First-principles data

crystal & space group & theory & formation energy [eV/atom] & experiment \\
\hline
MoIn$_2$O$_6$ & P4$_2$/mnm, tetragonal & r²SCAN+rVV10 & -2.0 & - \\
AlCuHo & P$\bar{6}$2m, hexagonal & r2SCAN & -0.5 & - \\
Zr$_3$C$_2$H & P$\bar{3}$m1, trigonal & r2SCAN & -0.8 & - \\
D019 Ni$_3$Zr & P6$_3$/mmc, hexagonal & r2SCAN & -0.4 & - \\
HfBe2 & P6/mmm & r²SCAN+rVV10 & -0.2 & - \\
paraguanajuatite (Bi$_2$Se$_3$) & - & r²SCAN+rVV10 & -0.4 & formation enthalpy = -140.2 kJ/mol, or -0.2906 eV/atom \\
Ca3TlBi2 & P4/mmm & r²SCAN+rVV10 & -0.8 & - \\
InBi$_3$O$_6$ & Cmc2$_1$, orthorhombic & r2SCAN & -1.3 & - \\